| compound | symmetry | case | theory | remark | result |
|---|---|---|---|---|---|
| monoclinic HfO<sub>2</sub> | P2<sub>1</sub>/c | Ba at the Hf position paired with W at the Hf position, charge 0, atom: W with 7 O at 1.84 to 2.32 Å, part of the defect | r²SCAN | - | Bader charge of W (ground state) 3.02 e |
| pristine p(2×2)-reconstructed Si(100) with buckled dimers | - | W atom (in Cl3W; bonded to 3 Cl, and to 4 Si of the surface) of reacted WCl5 (split into Cl3W (on Si) and 2 × Cl (on Si)), θ = 0.85 nm⁻² | r²SCAN on r²SCAN+rVV10 geometries | other products may be lower | Bader charge of W (ground state) 1.19 e; local spin moment of W (ground state) 1.60 μB |
| bare Ge(100), with buckled dimers (p(2×2)) | - | W atom (in F4W; bonded to 4 F, and to 3 Ge of the surface) of the adsorbed product of the step WF5* → WF4* + F* (earlier: WF6 dissociates at its bond to F), coverage 0.78 per nm² | r²SCAN on r²SCAN+rVV10 geometries | the product may have lower forms | Bader charge of W (ground state) 2.30 e |
| AlN(0001) with 0.75 F per top-layer Al atom | - | W atom (bonded to 6 F, and to F of the surface) of intact adsorbed WF6, θ = 1.00 nm⁻² | r²SCAN on r²SCAN+rVV10 geometries | the slab has an unscreened polarization field; a bond of the surface opens | Bader charge of W (ground state) 3.40 e |
| MoP | P-6m2 | W at the Mo position | r²SCAN | - | Bader charge of W 0.91 e; magnetic moment of W 0 μB; relaxation volume 0.1 Å³; shortest W-P distance 2.45 Å; shortest W-Mo distance 3.18 Å |
| excess W atom in non-crystalline GeS<sub>2</sub> | - | total cell charge +3, mean over cells of the lowest-energy site | r²SCAN | a learned potential made the glass; charge or spin leaves the guest in some cells; the guest binds to a flaw of the glass in some cells | Bader charge of W 1.77 e; net spin moment 1 μB |
| extra W atom in organosilicate glass (SiCOH) with one methyl group to three Si | - | defect charge +1, ensemble average over cells | r²SCAN | the glass is a bond-switching model; charge or spin leaves the guest in some cells; an electronic state is unsure; a saddle is unconfirmed | Bader charge of W (at the transition state of migration) 1.33 e; net spin moment (at the transition state of migration) 3.7 μB; distance from W to its nearest atom (at the transition state of migration) 1.69 Å; strain energy of the glass (at the transition state of migration) 6.21 eV |
| Ir | Fm-3m | cleavage through a sheet of W on Ir sites in the (111) plane, 3.91 W per nm² or 1 per 4 primitive cells of the plane, neutral cell, cut between atomic planes 2.22 Å apart, with W in the crystal before cleaving | r²SCAN | - | Bader charge of W 1.33 e; shortest W-Ir distance 2.707 Å; expansion normal to the sheet 0.05 Å |